DFT results

1. gas-phase reaction AsBr3 + H2O → AsBr2(OH) + HBr: PBE0-D3(BJ) (remark: not checked against measurements) ΔH_rxn at 298 K 37.0 kJ/mol, ΔS_rxn at 298 K and 1 bar 6 J/(mol K)
2. OH-terminated amorphous SiO2 (4.1 OH nm⁻²), O atom (bonded to O and Si of the surface) of adsorbed atomic O, surface coverage 0.69 nm⁻²: PBEsol ΔSCF on r2SCAN+rVV10 geometries (remark: its lab check passed, but had no case like this; one small patch, and a learned potential made the glass; the surface is metastable, as it has a lower form; a bond of the surface opens; less sure, as electrons probably drifted into a level that the hole pulls down) O 1s binding energy (referenced to the vacuum level of the adsorbate-free surface, calibrated to one measured line) 539.30 eV, O 1s BE shift from the substrate signal 1.14 eV
3. reaction Ru(C2H5)Cp(CO)2* + O* → Ru(C2H5)(CO)2* + cyclo[CH(O)CHCHCHCH]* on Ru(0001): harmonic transition-state theory on rev-vdW-DF2 (remark: this method missed its lab check on barriers; only an estimate, as no saddle converged) log10 k_fwd (s⁻¹ per site, unit coverages) at 200 °C -3.9, log10 k_fwd (s⁻¹ per site, unit coverages) at 300 °C -0.7, log10 k_fwd (s⁻¹ per site, unit coverages) at 400 °C 1.6, log₁₀(k_−1/s⁻¹), reverse step, per site with θ = 1 for each reacting adsorbate, T = 300 °C -0.1
4. aqueous oxidation of the Si-Si bond of SiH2-SiH2 in the ring SiH2(SiH2)3 (a cluster model of amorphous silicon) by peracetic acid, microsolvated by 3 additional H2O, c(etchant) = 1 mol/L, oxidation in multiple steps: ωB97M-V/SMD//B3LYP-D4 (remark: this method missed its lab check) electronic energy of the reactant complex relative to the isolated reactants -29.2 kJ/mol, TS1 electronic energy relative to infinitely separated reactants (Si-O bond forming, 2 H transfers) 32.6 kJ/mol, electronic energy of the intermediate relative to the separated reactants (with the bond whole) 28.0 kJ/mol, electronic energy of the second transition state relative to the separated reactants (Si-O forms, Si-Si breaks, O-O breaks and 2 H transfers) 44.5 kJ/mol, E_elec(PC) rel. to isolated reactants -565.8 kJ/mol
5. zinc-blende gallium arsenide (F-43m), complex of a vacant As site and a N substitutional on As, charge +1, atom: Ga with 1 N at 1.97 Å and 2 As at 2.45 Å, 2.0 Å from the defect: HSE06 ΔSCF on r2SCAN geometries (remark: such values missed their lab check, which had only other elements; one k-point can split like atoms by about 0.3 eV) ΔEB(Ga 2p) relative to the perfect crystal 1.15 eV
6. gaseous CI3, name: triiodomethyl radical: ωB97M-V//ωB97X-D3(BJ) I 5p component of the MO hosting the attached electron after geometry relaxation of the anion 44 %, C 2p component of the MO hosting the attached electron after geometry relaxation of the anion 35 %, C 2s component of the MO hosting the attached electron after geometry relaxation of the anion 18 %, rms radius of the added electron's orbital at the anion equilibrium geometry 2.2 Å
7. SiH4 adsorbed on the clean p(2×2) Si0.5Ge0.5(100) surface with buckled dimers, non-dissociative adsorption, θ = 0.82 nm⁻²: r2SCAN+rVV10 (remark: one random arrangement of the alloy) d_min(H_ads-Si_surf) 1.81 Å, largest Si-H bond length change upon adsorption 0.081 Å
8. gas-phase dissociative ionization e⁻ + TaF4(SMe) → TaF3(SMe) + F⁺ + 2 e⁻: ωB97M-V//ωB97X-D3(BJ) (remark: not checked against measurements) Eth (thermochemical, 0 K) 23.34 eV
9. O dangling bond (backed by one Si) near the interface of SiO2 on Si(001) under 1.5% biaxial tension, 5.4 Å into a-SiO2 from interface 1, EF = E_VBM(Si), H2 molecule reference: HISS (remark: one site in one model; not checked against measurements) E_f from the H-passivated site, q = 0 3.15 eV, E_f from the H-passivated site, q = -1 3.24 eV
10. diamond-cubic Ge (Fd-3m), O on Ge's site, net spin 1 μB at charge -1 and 0 μB at charge -2: DD-r2SCAN (remark: it has rearranged away from the named sites) (-1/-2) CTL above the VBM 0.56 eV, (-1/-2) CTL below the CBM 0.15 eV
11. tantalum (Im-3m), uniaxial strain εzz, z ⊥ (111), εxx = εyy = εxy = 0: DFT-r2SCAN true tensile stress at 18% strain 28.2 GPa, true tensile stress at 21% strain 30.3 GPa, true tensile stress at 24% strain 32.1 GPa
12. gas-phase reaction AlCl2(SH) → AlCl2 + SH: a collision-limit estimate on ωB97M(2)//PBE0-D3(BJ) (remark: not checked against measurements) log₁₀ of the upper-bound high-pressure-limit rate coefficient in s⁻¹ at 200 °C -25.5, log₁₀ of the upper-bound high-pressure-limit rate coefficient in s⁻¹ at 300 °C -18.0, log₁₀ of the upper-bound high-pressure-limit rate coefficient in s⁻¹ at 400 °C -12.8
13. MoO2Br2* → MoO2Br* + Br* on Mo(110) precovered with 3.6 Br/nm², periodic surface cell of 1.12 square nanometres: harmonic transition-state theory on r2SCAN+rVV10//rev-vdW-DF2 (remark: the same calculation in rev-vdW-DF2 missed its lab check on clean surfaces' barriers; the saddle has no imaginary mode on a rigid slab; the layer rearranges into a higher form than its reference, and a lower one may exist; may be too fast, as any rise to the separated fragments isn't counted) log10(reaction probability per collision from the gas) at 300 °C, site blocking by the layer ignored 0.0
14. dipolar dissociation (DD) channel e⁻ + POBr3 → O⁻ + [PBr3]⁺ + e⁻ (gas phase): CCSD(T)//ωB97X-D3(BJ) (remark: not checked against measurements) Eth (thermochemical, 0 K) 13.05 eV
15. otherwise H-covered Si(001)-2×1, reaction SiH3CH3(g) → SiH2CH3* + H* (dissociative adsorption) at the two atoms of one dimer (bare Si and bare Si), 2.36 nm² cell: transition-state theory on r2SCAN+rVV10 (remark: this method missed its lab check on barriers) log10 of the rate coefficient in s⁻¹ for crossing the barrier out of the adsorbed state at 800 °C 10.9, log10 of the rate coefficient in s⁻¹ for crossing the barrier out of the adsorbed state at 1000 °C 11.1
16. reaction Rh(C2H4)2(Cp)* → Rh(C2H4)(Cp)* + C2H4* on Rh(111) precovered with 3.8 NH per nm², periodic surface cell of 1.57 square nanometres: harmonic transition-state theory on r2SCAN+rVV10//rev-vdW-DF2 (remark: the same calculation in rev-vdW-DF2 missed its lab check on clean surfaces' barriers; any barrier to entering the layer is left out; only an estimate, as no saddle converged; the slab's lower magnetic state isn't used; may be too fast, as any rise to the separated fragments isn't counted) log10(reaction probability per collision from the gas) at 300 °C, site blocking by the layer ignored -2.0